Task: estimate the DFT-r2SCAN result for La3Sn4Bi (space group I4/mcm).
Answer: elastic constant C11 95.0 GPa, elastic constant C12 38.6 GPa, elastic constant C13 32.4 GPa, elastic constant C33 98.3 GPa, elastic constant C44 22.6 GPa and elastic constant C66 28.1 GPa

Q: What does DFT-r2SCAN give for Rb₂W₂O₃(O₂)₄·3H₂O (space group P1̄, No. 2)?
A: The elastic constant C24 is 3.6 GPa, the elastic constant C25 is 1.3 GPa, the elastic constant C26 is 2.1 GPa, the elastic constant C34 is -0.5 GPa, the elastic constant C35 is -3.2 GPa and the elastic constant C36 is -0.3 GPa.

Q: What does DFT-r2SCAN give for YMg₅Ni₂ (space group Immm, No. 71)?
A: The elastic constant C11 is 72.4 GPa, the elastic constant C12 is 44.3 GPa, the elastic constant C13 is 57.1 GPa, the elastic constant C22 is 107 GPa, the elastic constant C23 is 30.9 GPa and the elastic constant C33 is 93.8 GPa.

Q: What does DFT-r2SCAN give for Sc₅Ni₄Zn (space group P4/mmm, No. 123)?
A: The elastic constant C11 is 165 GPa, the elastic constant C12 is 79.4 GPa, the elastic constant C13 is 84.8 GPa, the elastic constant C33 is 139 GPa, the elastic constant C44 is 50.9 GPa and the elastic constant C66 is 51.8 GPa.

Q: What does r2SCAN+rVV10 give for GeSiSe3 (space group C2/m)?
A: The elastic constant C11 is 74.7 GPa, the elastic constant C12 is 6.2 GPa, the elastic constant C13 is 9.0 GPa, the elastic constant C22 is 115 GPa, the elastic constant C23 is 14.4 GPa and the elastic constant C33 is 23.9 GPa.

Q: What does r2SCAN+rVV10 give for Cu₂C₄N₂H₄SI₂ (space group P1̄, No. 2)?
A: The elastic constant C11 is 25.2 GPa, the elastic constant C12 is 15.5 GPa, the elastic constant C13 is 11.5 GPa, the elastic constant C22 is 45.5 GPa, the elastic constant C23 is 12.8 GPa and the elastic constant C33 is 25.0 GPa.

Task: estimate the DFT-r2SCAN result for Y₂Ni₃Cu₄ (space group Fmmm, No. 69) (remark: elastically unstable).
Answer: elastic constant C44 54.9 GPa, elastic constant C55 -51.6 GPa and elastic constant C66 56.6 GPa

Q: What does DFT-r2SCAN give for V₃Cr₃Ge₂ (space group R32, No. 155)?
A: The elastic constant C11 is 289 GPa, the elastic constant C12 is 42.2 GPa, the elastic constant C13 is 32.8 GPa, the elastic constant C33 is 252 GPa, the elastic constant C44 is 133 GPa and the elastic constant C14 is 16.9 GPa.

Q: What does r2SCAN+rVV10 give for HfVSe₄ (space group C2/m, No. 12)?
A: The elastic constant C44 is 34.3 GPa, the elastic constant C55 is 24.2 GPa, the elastic constant C66 is 13.9 GPa, the elastic constant C15 is -10.2 GPa, the elastic constant C25 is -1.8 GPa and the elastic constant C35 is -22.9 GPa.

Task: estimate the r2SCAN+U result for ZnMn3O7 (space group R-3).
Answer: elastic constant C11 335 GPa, elastic constant C12 85.7 GPa, elastic constant C13 56.5 GPa, elastic constant C33 114 GPa, elastic constant C44 16.7 GPa and elastic constant C14 -2.3 GPa

Q: What does DFT-r2SCAN give for Sr₂Pt₅Au₅ (space group Pmmm, No. 47)?
A: The elastic constant C44 is 52.6 GPa, the elastic constant C55 is 38.5 GPa and the elastic constant C66 is 52.2 GPa.

Q: What does DFT-r2SCAN give for ScNiIrGa (space group I4̄m2, No. 119)?
A: The elastic constant C11 is 232 GPa, the elastic constant C12 is 137 GPa, the elastic constant C13 is 154 GPa, the elastic constant C33 is 212 GPa, the elastic constant C44 is 92.2 GPa and the elastic constant C66 is 103 GPa.

Q: What does DFT-r2SCAN give for cubic Ca₂Sn (space group Fm3̄m, No. 225)?
A: The elastic constant C11 is 69.7 GPa, the elastic constant C12 is 14.9 GPa and the elastic constant C44 is 20.9 GPa.

Task: estimate the r2SCAN+U result for FePdSbO₆ (space group P3̄1c, No. 163).
Answer: elastic constant C11 362 GPa, elastic constant C12 148 GPa, elastic constant C13 132 GPa, elastic constant C33 218 GPa, elastic constant C44 103 GPa and elastic constant C15 -19.2 GPa

Q: What does DFT-r2SCAN give for CaFe₆Al₆ (space group Immm, No. 71)?
A: The elastic constant C44 is 47.4 GPa, the elastic constant C55 is 93.0 GPa and the elastic constant C66 is 53.7 GPa.

Q: What does r2SCAN+rVV10 give for C₃₀H₂₈CuN₈O₆S₂ (space group P1̄, No. 2)?
A: The elastic constant C44 is 3.0 GPa, the elastic constant C55 is 6.5 GPa, the elastic constant C66 is 7.7 GPa, the elastic constant C14 is -0.1 GPa, the elastic constant C15 is -0.3 GPa and the elastic constant C16 is 5.8 GPa.

Q: What does r2SCAN+rVV10 give for TiGeSe₆ (space group C2/m, No. 12)?
A: The elastic constant C11 is 34.4 GPa, the elastic constant C12 is 13.9 GPa, the elastic constant C13 is 11.1 GPa, the elastic constant C22 is 127 GPa, the elastic constant C23 is 19.1 GPa and the elastic constant C33 is 55.0 GPa.

Q: What does DFT-r2SCAN give for YHfZn17 (space group R3m)?
A: The elastic constant C11 is 191 GPa, the elastic constant C12 is 65.0 GPa, the elastic constant C13 is 55.2 GPa, the elastic constant C33 is 198 GPa, the elastic constant C44 is 65.5 GPa and the elastic constant C14 is -1.3 GPa.

Q: What does DFT-r2SCAN give for Mn (space group R3c, No. 161)?
A: The elastic constant C11 is 141 GPa, the elastic constant C12 is 39.3 GPa, the elastic constant C13 is 23.8 GPa, the elastic constant C33 is 143 GPa, the elastic constant C44 is 56.6 GPa and the elastic constant C14 is 22.7 GPa.

Task: estimate the r2SCAN+rVV10 result for YInGeS₄ (space group P2₁, No. 4).
Answer: elastic constant C11 77.6 GPa, elastic constant C12 14.1 GPa, elastic constant C13 14.1 GPa, elastic constant C22 73.5 GPa, elastic constant C23 9.5 GPa and elastic constant C33 41.3 GPa

Q: What does DFT-r2SCAN give for Mn₂Au₅ (space group C2/m, No. 12)?
A: The elastic constant C11 is 174 GPa, the elastic constant C12 is 126 GPa, the elastic constant C13 is 108 GPa, the elastic constant C22 is 166 GPa, the elastic constant C23 is 125 GPa and the elastic constant C33 is 178 GPa.

Q: What does DFT-r2SCAN give for Pr₂O₂(CN₂) (space group P3̄m1, No. 164)?
A: The elastic constant C11 is 170 GPa, the elastic constant C12 is 82.1 GPa, the elastic constant C13 is 79.6 GPa, the elastic constant C33 is 193 GPa, the elastic constant C44 is 6.6 GPa and the elastic constant C14 is -2.3 GPa.

Task: estimate the r2SCAN+rVV10 result for In₃Se₄ (space group C2/m, No. 12).
Answer: elastic constant C46 -2.2 GPa

Task: estimate the DFT-r2SCAN result for Mg₃Pd₂Zn₇ (space group R3̄m, No. 166).
Answer: elastic constant C11 142 GPa, elastic constant C12 61.9 GPa, elastic constant C13 52.6 GPa, elastic constant C33 162 GPa, elastic constant C44 42.0 GPa and elastic constant C14 4.0 GPa

Task: estimate the DFT-r2SCAN result for Au₂SbTe (space group R3̄m, No. 166).
Answer: elastic constant C11 119 GPa, elastic constant C12 67.0 GPa, elastic constant C13 84.2 GPa, elastic constant C33 103 GPa, elastic constant C44 45.0 GPa and elastic constant C14 25.4 GPa

Q: What does DFT-r2SCAN give for Mg₂TaPt₃ (space group P4/mmm, No. 123)?
A: The elastic constant C11 is 295 GPa, the elastic constant C12 is 75.2 GPa, the elastic constant C13 is 129 GPa, the elastic constant C33 is 201 GPa, the elastic constant C44 is 103 GPa and the elastic constant C66 is 62.3 GPa.

Task: estimate the DFT-r2SCAN result for Pd₃Pt₄Cu (space group C2/m, No. 12).
Answer: elastic constant C11 297 GPa, elastic constant C12 199 GPa, elastic constant C13 167 GPa, elastic constant C22 282 GPa, elastic constant C23 211 GPa and elastic constant C33 305 GPa

Q: What does r2SCAN+U give for Ba₂Nd₂Co₄O₁₁ (space group P2/m, No. 10)?
A: The elastic constant C46 is -0.7 GPa.

Task: estimate the DFT-r2SCAN result for MnPt₅ (space group C2/m, No. 12).
Answer: elastic constant C46 -20.6 GPa

Task: estimate the r2SCAN+U result for KZrVF₇ (space group Pnna, No. 52).
Answer: elastic constant C11 136 GPa, elastic constant C12 1.6 GPa, elastic constant C13 47.4 GPa, elastic constant C22 98.1 GPa, elastic constant C23 -5.3 GPa and elastic constant C33 73.5 GPa

Task: estimate the r2SCAN+rVV10 result for C₂H₁₀CdCl₄N₂ (space group P2₁/c, No. 14).
Answer: elastic constant C44 11.9 GPa, elastic constant C55 9.5 GPa, elastic constant C66 9.3 GPa, elastic constant C15 0.7 GPa, elastic constant C25 -1.8 GPa and elastic constant C35 1.2 GPa

Task: estimate the DFT-r2SCAN result for YHg (space group Pm3̄m, No. 221).
Answer: elastic constant C11 101 GPa, elastic constant C12 59.7 GPa and elastic constant C44 40.5 GPa